When a lone Bi adatom at a square-microfaceted A step on Pt(111) is calculated with DFT-PBEsol, the distance to the nearest Pt atom at the step's foot is 2.77 Å, the atoms-in-molecules (Bader) charge at the step foot is 0.80 e and the size of the Hirshfeld local spin moment at the step foot is 0.00 μ_B.